Task: estimate the r²SCAN+rVV10 result for hydroxylated monoclinic HfO2(001) with a bridging OH coverage of 7.6 per nm², in which 7.6 OH per nm² have been replaced by Cl (1.05 nm² surface cell).
Answer: ΔV_vac relative to the unmodified surface, referenced to the bulk-like potential in the slab interior 0.90 eV